| crystal | space group | system | method | remark | result |
|---|---|---|---|---|---|
| (110) SrAl2O4 surface | Cmcm, no. 63 | - | r2SCAN | perhaps lowered by a distortion | surface energy 0.6 J/m² |
| Al5Sb3Te3 | P2221, no. 17 | - | HSE06 | - | calculated least direct gap 1.63 eV; calculated band gap with spin-orbit coupling 1.46 eV |
| (22-3) Be8Sn8SbAs12P3 surface | C2, no. 5 | - | r2SCAN | may be polar | surface energy 0.9 J/m² |
| Y4IrTe3 | Cmmm | - | r²SCAN+rVV10 | - | shear modulus 33 GPa; Young's modulus 84 GPa |
| 1T-TiS2 | - | Mg_i | the study of a defect (r²SCAN+rVV10, against HSE06's band edges) | - | defect's formation energy in mid-gap, under the growth that favours it -0.29 eV; interstitial's formation energy in mid-gap, from its element -3.06 eV |
| Pb3Si | P-4m2, no. 115 | - | r²SCAN+rVV10 | - | magnetic moment 0.0 μB per atom |
| (100) YRhGa surface | Pnma, no. 62 | - | r2SCAN | - | work function 2.8 eV |
| (001) Sr7Bi3O2 surface | I4/mmm, no. 139 | - | RPBE | - | adsorption energy of H by RPBE -0.96 eV |
| Ag2HgSnS4 | I-42m | - | HSE06 | - | magnetic moment 0.0 μB per atom |
| Hf2TaMn3 | P63/mmc, no. 194 | - | r2SCAN | - | elongation of the equilibrium shape 1.11; flatness of the equilibrium shape 1; share of the equilibrium shape on its main form of face 35 %; mean surface energy of the equilibrium shape 2.215 J/m²; formation energy of a 5 nm particle 0.153 eV per atom; sphericity of the equilibrium shape 0.97 |
| Mg8CrPd40Sb7 | I4/mmm | - | r2SCAN | - | magnetic moment 0.0 μB per atom |
| TiTe7S16 | C2 | no spin | HSE06+D3 | - | formation energy -0.1 eV per atom |